Computed values

[PBEsol] ordered GaAs0.5Sb0.5 [P1, triclinic], neutral V_Sb defect (site 1 of 4), 48-atom simulation cell: calculated E_LUMO − E_HOMO = 0.000 eV
[HSE06] ordered Mg0.25Zn0.75O [Pm, monoclinic], N_O defect (site 4 of 4), N doping level: 12.5%: calculated E_LUMO − E_HOMO = 1.054 eV, net spin magnetic moment per cell = 1 μ_B, max. atomic spin moment ms = 0.518 μ_B
[HSE06+D3(BJ)] beta-indium monoselenide [P63/mmc, hexagonal], Si_In defect, 1 of 16 replaced: calculated E_LUMO − E_HOMO = 0.000 eV
[LDA] CrS2 (chromium disulfide) [R3m, rhombohedral], Cl_S defect (site 1 of 2), 1 of 32 replaced: calculated E_LUMO − E_HOMO = 0.000 eV
[optB88-vdW] AlInAsSb [R3m, rhombohedral], neutral V_Al defect, 28-atom simulation cell: calculated E_LUMO − E_HOMO = 0.000 eV
[SOGGA] VMo3Te8 [P-6m2, hexagonal] (remark: doubtful: the moment doesn't fit the electron count, so bands are partly filled on this k-mesh): calculated E_LUMO − E_HOMO = 0.000 eV
[DSH] kyanite (Al2SiO5) [P-1, triclinic], Cu_Si defect (site 2 of 2), 1 of 8 replaced: calculated E_LUMO − E_HOMO = 3.435 eV, net spin magnetic moment per cell = 3 μ_B, max. atomic spin moment ms = 1.282 μ_B
[HSE06] Pb2SnS2Se [P-3m1], As substituting for Se, 1 in 4: calculated E_LUMO − E_HOMO = 0.000 eV
[WC+SOC] wurtzite gallium phosphide, Se_Ga defect, Se doping level: 12.5%: calculated E_LUMO − E_HOMO = 0.000 eV
[HSE06] 24R-silicon carbide [R3m, rhombohedral], Cd_Si defect (site 1 of 8), Cd doping level: 12.5%: calculated E_LUMO − E_HOMO = 0.000 eV
[DD-PBE0] TlRbC2O6 [R-3, rhombohedral], neutral H_i defect, 30-atom simulation cell: calculated E_LUMO − E_HOMO = 2.403 eV, net spin magnetic moment per cell = 1 μ_B, max. atomic spin moment ms = 0.434 μ_B
[LDA] SnGeSi2Se8 [C2], neutral Sn vacancy, 48-atom cell: calculated E_LUMO − E_HOMO = 0.203 eV
[HSE06] Zn4Cd3O7 [Cm, monoclinic], Mn_Zn defect (site 3 of 4), 1 of 12 replaced: calculated E_LUMO − E_HOMO = 1.041 eV, net spin magnetic moment per cell = 5 μ_B, max. atomic spin moment ms = 4.265 μ_B
[HSE06] ZrPtS3Te [P3m1], As substituting for S (site 3 of 3), 16.7% As: calculated E_LUMO − E_HOMO = 0.000 eV
[PBEsol] hexagonal diamond Si [P63/mmc], Au substituting for Si, 1 in 48: calculated E_LUMO − E_HOMO = 0.000 eV
[PBEsol] LaPS [Pnma, orthorhombic], Ge_P defect, 1 of 8 replaced: calculated E_LUMO − E_HOMO = 0.000 eV